First-principles data

compound  theory  nearest-neighbour H_ads–Ir_surf distance [Å]
H adatom on Ir(111)  rev-vdW-DF2  1.60